GGA-PBEsol run on rhombohedral Co₃Fe₂Mn₂ in R3m, rhombohedral finished: formation energy from the elements = 0.0 eV/atom
GGA-PBEsol run on tetragonal InSn₃Y₁₂ in P4/mmm, tetragonal finished: formation energy from the elements = -0.4 eV/atom
GGA-PBEsol run on cubic Hf₃N₄Zr in Pm3̄m, cubic finished: formation energy from the elements = -2.0 eV/atom
GGA-PBEsol run on Hf4Pd4TlInSb2 in I-4 finished: formation energy from the elements = -0.6 eV/atom
HSE run on vacancy-ordered double perovskite Rb2SeBr6 in Fm-3m finished: formation energy from the elements = -1.0 eV/atom
vdW-DF-cx run on tetragonal Li₂MgSiTe₄ in I4̄2m, tetragonal finished: formation energy from the elements = -0.6 eV/atom
r²SCAN run on tetragonal Co₂Fe₇Mn₃Pd₂ in P4mm, tetragonal (remark: doubtful: it includes the strain energy of another functional's geometry) finished: formation energy from the elements = 0.2 eV/atom
AM05 run on monoclinic Ba₂Bi₄CaLi₄Sr in C2/m, monoclinic (remark: doubtful: it includes the strain energy of another functional's geometry) finished: formation energy from the elements = -0.9 eV/atom
MACE-MPA-0 (machine-learned potential) run on tetragonal Bi₄SbY₅ in I4/m, tetragonal finished: formation energy from the elements = -1.0 eV/atom
WC run on trigonal Al₂Ga₂NP₃ in P3m1, trigonal (remark: doubtful: it includes the strain energy of another functional's geometry) finished: formation energy from the elements = -0.4 eV/atom
GGA-PBEsol run on monoclinic Hg₃PbSe₂Sn₄Te₆ in Pm, monoclinic finished: formation energy from the elements = -0.2 eV/atom
rMS-RPBEl run on Ag2BiAlSe4 in C2/m (remark: doubtful: it includes the strain energy of another functional's geometry) finished: formation energy from the elements = -0.3 eV/atom
r2SCAN-L run on orthorhombic Ag₃In₂ in Fddd, orthorhombic (remark: doubtful: it includes the strain energy of another functional's geometry) finished: formation energy from the elements = 0.0 eV/atom
r²SCAN run on trigonal F₆InNaTi in P312, trigonal finished: formation energy from the elements = -3.2 eV/atom
GGA-PBEsol run on trigonal CdHgSe₆Zn₄ in P3m1, trigonal finished: formation energy from the elements = -0.5 eV/atom
r²SCAN run on orthorhombic HfN₄TiV₂ in Pmm2, orthorhombic finished: formation energy from the elements = -1.6 eV/atom